DFT results

hydrogen diffusing along a symmetric Σ3 (111)[1-10] tilt grain boundary in BCC molybdenum | r²SCAN (remark: this method missed its lab check) | segregation energy from its most stable site in bulk Mo (negative if bound): -0.93 eV